Simulation summary

Calculations on FeIr3 [I4/mmm] with r2SCAN yield a DOS within ~0.2 eV of EF of 0.664 states/eV per atom, a mean Fermi velocity ⟨vF⟩ of 4.425 10⁵ m/s, a spin polarisation of the electronic states near the Fermi level of 3.30 % and a largest on-site spin moment of 3.221 Bohr magnetons.
Calculations on YCdCu [I4mm] with HSE06 yield a DOS within ~0.2 eV of EF of 0.505 states/eV per atom, a mean Fermi velocity ⟨vF⟩ of 6.204 10⁵ m/s, a shear modulus (VRH average) of 30.91 GPa, a Young's modulus (Voigt–Reuss–Hill average) of 80.05 GPa, an elastic modulus C11 of 93.85 GPa and an elastic modulus C12 of 43.93 GPa.
Calculations on Ti2MoCu6 [P6/mmm] with r2SCAN yield a DOS within ~0.2 eV of EF of 0.391 states/eV per atom.
Calculations on Ti5VC3 [P31m] with SG4 yield a DOS within ~0.2 eV of EF of 1.019 states/eV per atom.
Calculations on CaB2C2 [Pnnm] with WC yield a DOS within ~0.2 eV of EF of 0.064 states/eV per atom.
Measurements on MnAu2 (I4/mmm) find an ordered moment of 3 μB (CaC2 type, for Mn). Calculations on MnAu2 [I4/mmm] with LDA yield a DOS within ~0.2 eV of EF of 0.334 states/eV per atom, a mean Fermi velocity ⟨vF⟩ of 7.260 10⁵ m/s, a spin polarisation of the electronic states near the Fermi level of -6.85 % and a largest on-site spin moment of 3.572 Bohr magnetons.
With r2SCAN+SOC, we obtain for BaRh2Ga3 [P6/mmm] a DOS within ~0.2 eV of EF of 0.691 states/eV per atom.
Calculations on Hf4AuGaN2 [P-6m2] with PBEsol yield a DOS within ~0.2 eV of EF of 0.368 states/eV per atom, a shear modulus (VRH average) of 96.61 GPa, a Young's modulus (Voigt–Reuss–Hill average) of 245.7 GPa, an elastic modulus C11 of 297.3 GPa, an elastic modulus C12 of 98.79 GPa and an elastic modulus C13 of 129.7 GPa.
With PBEsol, we obtain for TiZn [P4/nmm] (lattice parameters set to TiAg values) a DOS within ~0.2 eV of EF of 0.877 states/eV per atom.
With vdW-DF-cx, we obtain for Mg3IrAu2 [P4/mmm] a DOS within ~0.2 eV of EF of 0.277 states/eV per atom, a shear modulus (VRH average) of 48.42 GPa, a Young's modulus (Voigt–Reuss–Hill average) of 127.1 GPa, an elastic modulus C11 of 159.5 GPa, an elastic modulus C12 of 92.60 GPa and an elastic modulus C13 of 98.79 GPa.
Calculations on TiTaNb2N4 [P4mm] with LDA yield a DOS within ~0.2 eV of EF of 0.440 states/eV per atom.
Calculations on BaPt4Cd [F-43m] ((001)-plane biaxial strain: +2%) with HSE06 yield a DOS within ~0.2 eV of EF of 0.480 states/eV per atom, a strain energy of 7.646 meV/atom and a mean in-plane stress σ∥ (positive = tensile) of 3.115 GPa.